Calculations on neutral interstitial Eu (Eu_i) in monazite EuPO4 (24-atom simulation cell) with DFT-PBEsol yield a largest displacement magnitude among host-lattice atoms of 0.446 angstrom. Calculations on neutral interstitial Sr (Sr_i) in ordered Ba0.5Sr2.5Mg2 in P4/mmm (40-atom simulation cell) with DFT-r2SCAN yield a largest displacement magnitude among host-lattice atoms of 1.775 angstrom. With DFT-r2SCAN, we obtain for a neutral vacant As site (VAs) in Ga3AsSb2 in Pmm2 (24-atom simulation cell) a largest displacement magnitude among host-lattice atoms of 2.630 angstrom. With DFT-r2SCAN, we obtain for a neutral N interstitial (N_i) in Ba6RhPd2Au in R3 (30-atom simulation cell) a largest displacement magnitude among host-lattice atoms of 0.382 angstrom. With DFT-r2SCAN, we obtain for a neutral Cu interstitial in Li2MgGeTe4 in I-4 (32-atom cell) a largest displacement magnitude among host-lattice atoms of 0.161 angstrom. With DFT-r2SCAN, we obtain for a neutral vacant Sr site (Va_Sr) (23-fold site) in Sr3VSi2O8 in P-3m1 (42-atom simulation cell) a largest displacement magnitude among host-lattice atoms of 0.468 angstrom. With rev-vdW-DF2, we obtain for a neutral Ar interstitial (Ar_i) in demicheleite-(Cl) (BiSCl) (24-atom simulation cell) a largest displacement magnitude among host-lattice atoms of 0.683 angstrom. Calculations on neutral interstitial Cd (Cd_i) in CdHg2S2Se in C2 (24-atom simulation cell) with r2SCAN+D3(BJ) yield a largest displacement magnitude among host-lattice atoms of 1.129 angstrom. With DFT-r2SCAN, we obtain for neutral interstitial Sr (Sr_i) in SrPtAl2Si in I4mm (25-atom simulation cell) a largest displacement magnitude among host-lattice atoms of 0.849 angstrom. With DFT-r2SCAN, we obtain for neutral interstitial In (In_i) in In2Al4P5Sb in P3m1 (36-atom simulation cell) a largest displacement magnitude among host-lattice atoms of 0.242 angstrom. With DFT-r2SCAN, we obtain for neutral interstitial O (O_i) in AgBiW2O8 in I-4 (24-atom simulation cell) a largest displacement magnitude among host-lattice atoms of 1.228 angstrom. With DFT-r2SCAN, we obtain for a neutral B interstitial (B_i) in Mn3AuN in Pm-3m (35-atom simulation cell) (remark: not the ground state) a largest displacement magnitude among host-lattice atoms of 0.165 angstrom. With DFT-r2SCAN, we obtain for a neutral H interstitial (H_i) in La2Ni3AuAs4 in P-4m2 (30-atom simulation cell) a largest displacement magnitude among host-lattice atoms of 0.463 angstrom. With DFT-r2SCAN, we obtain for a neutral S-on-Nb antisite (SNb) (13-fold site) in Nb5S2 in P-1 (28-atom simulation cell) a largest displacement magnitude among host-lattice atoms of 0.476 angstrom. Calculations on neutral interstitial Ru (Ru_i) in RuNiAl12 in Amm2 (28-atom simulation cell) with DFT-r2SCAN yield a largest displacement magnitude among host-lattice atoms of 0.688 angstrom. Calculations on a neutral O interstitial (O_i) in BaAg2F8 in I422 (33-atom simulation cell) with DFT-r2SCAN yield a largest displacement magnitude among host-lattice atoms of 1.396 angstrom. With DFT-r2SCAN, we obtain for a neutral He interstitial (He_i) in ScHfIrCo in F-43m (32-atom simulation cell) a largest displacement magnitude among host-lattice atoms of 0.477 angstrom. Calculations on neutral interstitial Sn (Sn_i) in PtNi2Sn4 in R-3m (28-atom simulation cell) with DFT-r2SCAN yield a largest displacement magnitude among host-lattice atoms of 2.373 angstrom. With DFT-r2SCAN, we obtain for neutral interstitial Ti (Ti_i) in TiNbAlN in P-6m2 (32-atom simulation cell) a largest displacement magnitude among host-lattice atoms of 1.691 angstrom. Calculations on a neutral vacant S site (VS) (3-fold site) in Sr2SnS3Se in Ama2 (28-atom simulation cell) with DFT-HSE06 yield a largest displacement magnitude among host-lattice atoms of 0.478 angstrom. Calculations on a neutral Ti vacancy in LiTiP2O7 in P21 (44-atom cell) with DFT-r2SCAN yield a largest displacement magnitude among host-lattice atoms of 2.611 angstrom. Calculations on neutral interstitial Ba (Ba_i) in cubic BaSnO3 (40-atom simulation cell) with DFT-r2SCAN yield a largest displacement magnitude among host-lattice atoms of 0.641 angstrom. Calculations on a neutral Ar interstitial (Ar_i) in Sr2CaCu2 in P4/mbm (30-atom simulation cell) with DFT-r2SCAN yield a largest displacement magnitude among host-lattice atoms of 0.468 angstrom. Calculations on a neutral vacant O site (VO) (5-fold site) in Ca2PtO4 in Cmmm (28-atom simulation cell) with DFT-r2SCAN yield a largest displacement magnitude among host-lattice atoms of 0.324 angstrom.